Formula & Case & Functional & Result \\
\hline
perfect crystal of C11b WSi2 & 0 K tensile loading normal to (101), laterally clamped and unsheared, slip excluded by the minimal cell, tension-positive convention & GGA-PBEsol & normal stress at 30% strain 38.8 GPa \\
Si substituting for Mo at the Σ5 (310)[001] symmetric tilt grain boundary in bcc Mo & 0.31 nm² of GB area per Si atom, stretched perpendicular to the GB plane at 0 K, in-plane lattice parameters fixed, bicrystal of 52 sites, 5.2 Å minimum width, GBs 13 Å apart, strain measured from the undoped bicrystal length, tension taken as positive & r²SCAN & normal stress at 0% strain 3.7 GPa; normal stress at 3% strain 13.6 GPa; normal stress at 6% strain 21.6 GPa; normal stress at 9% strain 27.7 GPa; normal stress at 10.5% strain 29.5 GPa; normal stress at 11.25% strain 29.6 GPa \\